DFT results

[PBEsol] chalcopyrite-type zinc tin diphosphide(110) surface, 8.0 Å thick: calculated energy band gap = 0.62 eV; vs measured: bulk ZnSnP2 (I-42d): band gap = 1.66 eV
[PBE] ReFe₃(101̄1) surface [P6₃/mmc, no. 194], 8.8 Å thick (remark: doubtful: it includes the strain energy of another functional's geometry): surface energy per unit area = 3.44 J/m2
[r²SCAN] Hf2TiNb3N6 [P3m1], neutral N vacancy (site 3 of 6), 48-atom cell: density of states within about 0.4 eV of the Fermi energy = 0.348 states/eV per atom
[PBE] LaPd2Sb2 [P4/nmm], (100) surface, 4.6 Å film: work function Φ = 4.14 eV
[PBE+D3(BJ)] BiSbSe2Te [R3m]: harmonic average of the effective mass of holes over crystal directions = 0.123 m₀
[SevenNet-l3i5 (machine-learned potential)] Ba₆SiGeO₁₀ [I4̄2m, no. 121]: V/N = 17.7 A^3/atom
[PBE] Mo₁₂IrRhNi₂ [Fm3̄, no. 202]: density of states within about 0.4 eV of the Fermi energy = 1.150 states/eV per atom, Mo₆IrNi–Mo₆RhNi mixing energy (Pm3̄ endmembers as reference) = -0.520 meV per atom
[PW91] Sc₂GaN₃ [P3̄m1, no. 164] (remark: doubtful: it includes the strain energy of another functional's geometry): ΔH_f = -1.52 eV atom⁻¹
[PBE] HfSTe [P3m1], sheet, 2 layers (remark: doubtful): work function Φ = 4.53 eV
[PBE] Zr3TiN2 [Amm2], (010) surface, 3.8 Å film: surface energy per unit area = 2.10 J/m2
[PBEsol] InAl4Sb5 [R3m], (11-20) surface, 4.4 Å film: E_vac − E_CBM = 3.78 eV
[PBE+D3(BJ)] ZrSeTe [P3m1, no. 156], 2D sheet, 3 layers thick: density of states within about 0.2 eV of the Fermi energy = 0.255 states/eV per atom
[MACE-MPA-0 (machine-learned potential)] La₂PtAuAl₆ [Cm, no. 8]: ΔH_f = -0.77 eV atom⁻¹
[r²SCAN] ordered Mg₀.₃₇₅Zn₀.₆₂₅O [Cm, no. 8], Ga_Zn (site 2 of 4), 1 of 10 replaced: length of lattice vector a = 10.36 angstrom, b lattice parameter = 6.521 angstrom, c = 5.641 angstrom, ⟨d_NN⟩ (dopant site, 4-fold coordination) = 1.884 angstrom, per-atom volume change ΔV/V_0 = 0.867 %
[PBEsol] β-manganese monoboride(001) surface, 6.1 Å thick: work function Φ = 4.90 eV
[r²SCAN] Ge2TeSSe2, sheet: work function Φ = 5.49 eV